DFT results

## CsCl-type RhAl(110) under a thin melt-quenched SiO2 layer deposited with about 4 extra O atoms per nm², 43×10¹⁴ atoms/cm² in the layer, 2-sample average, 100 Å² lateral cell
PBEsol + Boltzmann transport results
remark: the same calculation in r2SCAN missed its lab check on pure metals; a learned potential made the layer; a wider cell would probably scatter more
fraction of drift momentum lost in surface scattering, 1 - p (0 if specular): 0.283
Δρ·d per surface, thick-film limit, averaged over current directions: 7.83 μΩ cm nm
Δρ·d per surface, thick-film limit, I ∥ [001]: 8.90 μΩ cm nm
Δρ·d per surface, thick-film limit, I ∥ [1-10]: 6.73 μΩ cm nm

## the reaction RuF3* → RuF2* + F* on Ru(0001)
harmonic transition-state theory on rev-vdW-DF2 results
remark: this method missed its lab check on barriers
log10(kf/s⁻¹) at 200 °C: 8.9
log10(kf/s⁻¹) at 300 °C: 9.7
log10(kf/s⁻¹) at 400 °C: 10.3
common logarithm of the rate constant of the back reaction in s⁻¹ per site, at 300 °C and unit coverages: 8.8

## cubic ruthenium monoaluminide in Pm-3m, No. 221, self-supporting film (orientation (110), thickness 1.05 nm), 5-atomic-layer slab, ordered N adsorption on the top side at a coverage of 7.9 × 10¹⁴ atoms/cm², conduction along [1-10] at 300 K
r2SCAN results
remark: not checked against measurements; magnetic here, unlike the bulk, perhaps spuriously; functionals differ widely on its moments
Sharvin conductance per width GSh/W at a Fermi-level offset of -0.2 eV: 9.49 G₀/nm
Sharvin conductance per width GSh/W at a Fermi-level offset of -0.1 eV: 8.82 G₀/nm
Sharvin conductance per width GSh/W at a Fermi-level offset of +0.1 eV: 6.02 G₀/nm
Sharvin conductance per width GSh/W at a Fermi-level offset of +0.2 eV: 5.05 G₀/nm

## corundum (aluminum(III) oxide), O vacancy defect (Vac_{O}), spin magnetic moments of 1 and 0 μB in charge states +1 and 0, respectively
r2SCAN results
remark: this method missed its lab check
transition level ε(1+/0) measured from the VBM: 3.32 eV
transition level ε(1+/0) measured down from the CBM: 3.83 eV

## gas-phase dissociation AlMeI → AlMe + I
ωB97M-V//ωB97X-D3(BJ) results
remark: not checked against measurements
bond dissociation energy D_0: 1.97 eV

## Ru(EtCp)2 adsorbed on AlN(0001), with NH2 on three in four of the top Al atoms and NH3 on the rest, undissociated, 1.00 molecules/nm²
r²SCAN+rVV10 results
remark: the slab has an unscreened polarization field
Q_Bader(adsorbate), net: -0.02 e
adsorption-induced change in vacuum level, ΔE_vac: -0.08 eV

## monoclinic GaAl7N8 in Cm, No. 8, As dopant on a Ga site (As_{Ga}), ordered alloy, at the chemical-potential limit that minimizes the defect formation energy, μ_As = -0.64 eV and μ_Ga = -0.27 eV referenced to the elements
r²SCAN with HSE06 band edges results
remark: an unsure finite-size correction; not checked against measurements
defect formation energy at the valence band maximum (q = -3): 19.96 eV
defect formation energy at the valence band maximum (q = -4): 25.47 eV

## isolated slab with 2 metal-atom layers built from bulk antipolar Pbca HfO2 in the (010) orientation, indexing cell: 10.0 × 5.2 × 5.0 Å, adsorbates: none
r²SCAN+rVV10 results
remark: this method missed its lab check; the film left that phase as it relaxed, and what it became depends on the search
(d_1,2 − d_bulk)/d_bulk for cation planes numbered from the surface (mean over both sides of the slab): -11.7 %

## Rh(111)/wz-AlN(0001)/Rh(111) heterostructure under short-circuit conditions, 8 cation planes in the film, lattice mismatch taken up by straining the fcc rhodium, sharp-interface monodomain model
r²SCAN+rVV10 results
remark: not checked against measurements
out-of-plane polarization Pz of the film's central structure, evaluated at zero field with the nonpolar layered hexagonal phase as the reference: 134.9 μC/cm2
electric displacement field at the center of the film: 134.7 μC/cm2
mid-film strain along the film normal, referenced to bulk with identical in-plane lattice constants: -0.1 %
average out-of-plane polar displacement of cations relative to anions in the bulk: 0.59 Å

## dissociative electron attachment to gas-phase GeH2(NH2)2 yielding GeH(NH2)2⁻ + H
PBE0-D3(BJ)//ωB97X-D3(BJ) results
remark: not checked against measurements
minimum energy thermochemically required for the reaction at 0 K: 1.98 eV

## the reactant complex of the gas-phase oxidative addition W(CO)5 + HI → WHI(CO)5, singlet
PBE0-D3(BJ)//ωB97X-D3(BJ) results
remark: not checked against measurements
enthalpy minus the summed enthalpies of the isolated reactants, all at 298 K: -83.5 kJ/mol

## two H trapped at one O vacancy in amorphous In–Ga–Zn–O with an In:Ga:Zn cation ratio of 1:3:2, mean of the values at the individual sites
r2SCAN results
remark: a learned potential made the glass; not checked against measurements
reaction energy per H atom for vacancy filling by H2 gas (negative if favourable), vacancy charge 0 empty and 0 filled, EF at the conduction band minimum: 0.23 eV
reaction energy per H atom for vacancy filling by H2 gas (negative if favourable), vacancy charge +2 empty and 0 filled, EF at the conduction band minimum: 0.20 eV

## amorphous InZnO_x (In/Zn = 1/3), O atom (neighbours Zn at 1.94 Å (which has 4 O), Zn at 2.02 Å (5 O), Zn at 2.03 Å (4 O), Zn at 2.07 Å (4 O)), defect-free quenched configuration #2
HSE06 ΔSCF on r²SCAN geometries results
remark: not checked against measurements; a learned potential made the glass
oxygen 1s core-level binding energy minus its mean value in the film without defects: 0.37 eV

## tetragonal lanthanum carbide, r²SCAN geometry
LAK results
Fermi velocity averaged over the Fermi surface: 8.55 ×10⁵ m/s

## alpha-gallium mononitride, Sc dopant on a Ga site (Sc_{Ga})
r2SCAN results
d_min(Sc–N), q = 0: 2.05 Å
off-centre displacement of the Sc atom at charge 0: 0.04 Å

## wz-Al0.75Sc0.25N with O impurities on 6.25% of anion lattice sites, compensated by vacancies on 2.08% of cation lattice sites, (0001) film, -1% epitaxial strain, one Al35Sc12N45O3 SQS supercell
r²SCAN+rVV10 results
remark: this method missed its lab check
thickness-extensional coupling factor squared, k_t²: 10.7 %